When B for Si in plane 5 (site 2, with 4 Si as neighbours) at a contact of amorphous Ti0.50Si0.50 on Si, sample 5 is calculated with HSE06 (VASP, unrelaxed), the energy change on segregation from the bulk is -0.73 eV and the electron barrier height shift is 1.044 eV.
We ran HSE06 + SOC on the gallium impurity occupying germanium site 3 in plane 3, surrounded by 2 Ge and 2 Si, at an amorphous Ti0.50(Si,Ge)0.50 contact on Si0.5Ge0.5 (sample 10) and found that its energy change on segregation from the bulk is -0.55 eV and its electron barrier height shift is 0.332 eV.
When the As_Si defect with 1 Ti and 3 Si in its coordination shell at site 7 in plane 1 of the Si/a-Ti0.50Si0.50 junction (wide sample 5) is calculated with HSE06 (VASP, unrelaxed), the energy change on segregation from the bulk is -0.62 eV and the electron barrier height shift is -0.128 eV.
When the Si/amorphous Ti0.50Si0.50 interface (sample 13) with Se in place of Si at site 2 of layer 1 (neighboring atoms: 2 Ti and 3 Si) is calculated with HSE06 + SOC, the energy change on segregation from the bulk is -1.52 eV and the electron barrier height shift is -0.170 eV.